First-principles data

compound  system  method  remark  migration barrier of the interstitial N (along [2-1-10]) [eV]  migration barrier of the interstitial N (along [01-10]) [eV]
N diffusion along the coincidence interface of Ru(0001) with Ta-terminated WC-type TaN(0001)  matched at 16:13 surface cells, rotated by 13.9°, TaN strained by 2.2% and 2.2%  RPBE  the same calculation in r2SCAN missed its lab check; an idealized interface  2.19  2.19